We ran r2SCAN ΔSCF on an added Ti atom (bonded to 5 O at 1.79 to 2.16 Å; 3.3 Å into the monoclinic HfO2(010) from the electrode's outer plane) at Ti on Hf's site (3.3 Å into the monoclinic HfO2(010) from the electrode's outer plane) in a stack of m-phase HfO2(010) film between TiN(001) contacts (remark: atoms' shifts narrowly missed their lab check; one small model of the interface; the stack has a lower, rebuilt form; includes a wider rearrangement of the stack; a final state screened by an electron from the metal, up to 1 eV under the poorly screened one) and found that its Ti 2p3/2 binding energy relative to the Fermi level, calibrated to one measured line is 456.48 eV and its Ti 2p core-level shift (CLS) referenced to the mean binding energy within the electrode in the absence of the defect is 1.39 eV. When an unsupported 6-cation-layer (001) slab cleaved from ferroelectric o-HfO2 (Pca21) (polar axis c, at +3% biaxial strain, bare, faces named by its polarization as cut) is calculated with one-shot HSE06 on r2SCAN+rVV10 orbitals and geometries (remark: not checked against measurements), the E_bulk(parent crystal, same strain) − E_bulk(monoclinic P21/c, unstrained) is 149.2 meV per cation. When SiMe3(NEt2) adsorbed on amorphous SiO2 with 4.1 OH per nm² (coverage 0.69 per nm², reacted: SiC7H20N (with H from the surface, unbound)) is calculated with rev-vdW-DF2//r2SCAN+rVV10 (remark: the same calculation in r2SCAN+rVV10 missed its lab check; one small patch, and a learned potential made the glass; the surface is metastable, as it has a lower form; other products may be lower), the reactive chemisorption energy, gas-phase reference (negative = exothermic) is -1.09 eV. We ran HSE06 on r2SCAN geometries on a Ga atom (bonded to 4 O; 3.22 Å from the defect) at an O vacancy (charge 0; the missing O was bonded to 2 Ga and 1 Zn; nearest metals Ga at 1.5 Å, Ga at 1.8 Å, Ga at 3.2 Å, Zn at 3.3 Å and Zn at 3.4 Å) in amorphous In-Ga-Zn oxide (In:Ga:Zn = 1:1:2) (remark: such values missed their lab check; a learned potential made the glass; includes a lasting rearrangement of the glass; the sign means little, as η is near 1) and found that its nuclear quadrupole coupling constant C_Q of ⁷¹Ga is 14.8 MHz.